Simulation summary

According to TASK, interstitial O near the interface of amorphous ZrO2 on amorphous Al2O3 (0.2 Å into the amorphous Al2O3 from interface 2, bonded to 1 Al + 1 O + 2 Zr at charge 0, bonded to 1 Al + 2 Zr at charge -2) (remark: one site in one model; a metastable level in HSE06; not converged with the cell's size; the same calculation in HSE06 missed its lab check) has a defect level (-1/-2) above E_V of a-ZrO2 of 1.05 eV.
According to HSE06, an O vacancy near the interface of amorphous ZrO2 on amorphous SiO2 (1.2 Å into the amorphous ZrO2 from interface 1) (remark: one site in one model; the glass itself may hold the carrier; the defect moves or rebonds away from this site; a lower structure may be missing; this method missed its lab check) has a defect level (+2/0) above E_V of a-ZrO2 of 4.40 eV.